DFT results

Pd<sub>4</sub>Au<sub>3</sub>Pb (001) (space group I4/mmm); the study of adsorption in the RPA (on RPBE's orbitals and structures); RPA site energy difference for adsorbed H (atop minus most favorable other site) 0.66 eV
NiPtGe<sub>2</sub> (011) (space group P2<sub>1</sub>/m); the study of adsorption in the RPA (on RPBE's orbitals and structures); RPA site energy difference for adsorbed H (atop minus most favorable other site) -0.31 eV